At the r²SCAN level, the Ca-Ag-Al compound Ca2AgAl6 [#12] shows an absorption of a small sphere in water (400 to 700 nm) of 11 μm²/μm³ and an absorption of a small sphere in water (700 to 1350 nm) of 4.1 μm²/μm³. At the r²SCAN level, Sc6PtAs2Se3 [#12] shows a bulk modulus of 87 GPa. At the r²SCAN+rVV10 level, Cd2ZnAsI3 [#6] shows an electron density of states mass of 0.17 m_e, an effective density of conduction states at 300 K of 1.8e+18 per cm³, a distance to the next conduction band of 0.77 eV, a hole mass of 0.41 m_e, a hole density of states mass of 0.85 m_e and an effective density of valence states at 300 K of 2e+19 per cm³. According to r²SCAN+rVV10, KMnP2Se7 [#1] has a formation energy of -0.48 eV/atom. At the r²SCAN+U shifted to the HSE06 gap level, ZnCr(BO3)2 [#148] shows a refractive index at long wavelengths of 2.30, an electronic permittivity of 5.28, a refractive index at 589 nm of 3.18, a birefringence at long wavelengths of 0.114, a birefringence at 589 nm of 0.281 and an onset of direct absorption at 1 per μm of 2.21 eV. At the HSE level, Ag2MgNiF6 [Fm-3m] shows a calculated band gap of 3.68 eV. According to r²SCAN, the Y-Mg-Ru compound YMg2Ru [#63] has a width of hyperbolic range of 0.00 eV and a mean interband ε2 from 800 to 2500 nm of 35. At the r²SCAN+rVV10 level, RbPa2SbS8 [#8] shows a mean Bader charge (Rb) of 0.82 e, a mean Bader charge (Pa) of 2.33 e, a mean Bader charge (Sb) of 1.26 e and a mean Bader charge (S) of -0.84 e.